First-principles data

crystal & symmetry & theory & remark & hole effective mass mh* harmonically averaged over directions [m_0] \\
\hline
GeSn₃S₅Se₃ & Pm, No. 6 & optB88-vdW & - & 0.665 \\
TaSbV₂O₁₀ & P4, No. 75 & DFT (PBEsol) & doubtful & 1.959 \\